DFT results

| formula | system | functional | remark | result |
|---|---|---|---|---|
| the reaction H2* → 2 H* on Mo(110) precovered with 1.1 C6H6 per nm² | 1.75 nm² cell | optB88-vdW//rev-vdW-DF2 | not checked against measurements | ΔE of reaction with adsorbates at infinite separation -1.04 eV |
| dissociation of adsorbed SiBrN(CH3)2 into SiN(CH3)2* and Br* on Si-terminated TaSi2(10-12) | - | r2SCAN+rVV10//rev-vdW-DF2 | not checked against measurements | ΔE of reaction with adsorbates at infinite separation -0.25 eV |
| N2H4* + O* → NH2NH* + OH* on Ru(0001) (9.8 O/nm² precoverage) | 1.02 nm² cell | RPBE//rev-vdW-DF2 | not checked against measurements | ΔE of reaction with adsorbates at infinite separation -0.07 eV |
| amorphous MgAl2O4 | reaction Al-O + H2O → Al-OH + H-O of one molecule with one Al-O bond, at one 1.84 Å bond picked for a low transition state, with the attacked Al bonded to 5 O, and the leaving O to 2 Al and 1 Mg at angles of 94° and 141° to the bond | rev-vdW-DF2 on r2SCAN+rVV10 geometries | the same calculation in r2SCAN+rVV10 missed its lab check on reaction energies; a learned potential made the glass; other bonds change too; the search is unsure in glasses with a metal | ΔE_rxn (vs. free molecule + empty glass, negative = favourable) -0.51 eV |